With r²SCAN, we obtain for Zr3Ni4Ge2Si2 [Immm] an interband ε2 (0.5 eV) of 59, an interband ε2 (0.75 eV) of 32, an interband ε2 (1 eV) of 29, an interband ε2 (1.25 eV) of 28, an interband ε2 (1.5 eV) of 25 and an interband ε2 (2 eV) of 20.
Calculations on CaNiAl$_5$ [P4/mmm, No. 123] with r²SCAN yield an interband ε2 (3 eV) of 20 and an interband ε2 (5 eV) of 6.6.